Crystal, Symmetry, System, Functional, Remark, Result
LaMnFeSi2, I-4m2, -, r²SCAN, -, min. optical phonon freq. at Γ (imag. as negative) 127.0 cm⁻¹
Pd4AuCuSn2, No. 38, -, r2SCAN+rVV10, -, formation energy per atom -0.4 eV per atom
ordered Cs1.5K0.5AuP, No. 6, using the Cs3KAg2P2 cell parameters, SOGGA11, doubtful, average high-frequency dielectric constant 6.644; directionally averaged long-wavelength refractive index 2.578
YRh2NiB, No. 123, -2% [100] uniaxial strain, PET-MAD-S 1.6 (machine-learned potential), -, volume 14 Å^3/atom
ScOI, C2/m, -, rVV10, -, formation energy per atom -2.8 eV per atom
SnPbSi, No. 44, -, AM05, -, theoretical band gap E_g 0.0 eV
NiGe, No. 198, -, r²SCAN, -, min. optical phonon freq. at Γ (imag. as negative) 80.74 cm⁻¹
Fe3PbSi2, P-6m2, -, r2SCAN+rVV10, -, net magnetic moment μ 1.2 μB per atom
Pb2BO3Br, No. 150, -, r²SCAN, -, volume 21 Å^3/atom
TiNbIn, I4mm, on the lattice of HfNbIn, r²SCAN, -, "D(E) averaged from about 0.2 eV below to about 0.2 eV above E_F 1.196 states/eV per atom; Fermi velocity averaged over the Fermi surface 2.402 10⁵ m/s; free-carrier plasma energy averaged over all directions 3.390 eV; in-plane Drude plasma frequency 3.765 eV; ħω_p,c 2.475 eV; orientationally averaged ρλ figure of merit 11.97 10⁻¹⁶ Ω m²"
B3N2P, No. 119, +3% [100] uniaxial strain, PET-OMat-S (machine-learned potential), without LO-TO splitting, highest phonon wavenumber at q = 0 (without LO–TO splitting) 967 cm⁻¹
Zn3S2Se, No. 44, -, GW (G0W0 from HSE06), -, theoretical band gap E_g 3.5 eV
Cr2Mn3Al, P4/mmm, -1.5% biaxial strain in the (001) plane, r²SCAN, -, lattice parameter a 2.767 Å; unit-cell edge length c 8.617 Å; crystal density 7.446 g/cc; average nearest-neighbor distance 2.380 Å; shortest center-to-vertex distance in the Cr coordination polyhedron 2.330 Å; maximum first-shell Cr–neighbour separation r_max 2.436 Å
Li3AgBr4, I-42m, -, PBEsol, -, electron effective mass 0.37 m_e
ordered MgSe0.5Te0.5, No. 166, -, LDA, -, volume 22 Å^3/atom
Cs2TiCl4Br2, No. 12, using the Cs2HfCl4Br2 cell parameters, vdW-DF2, -, theoretical lowest direct band-gap energy E_dir 1.685 eV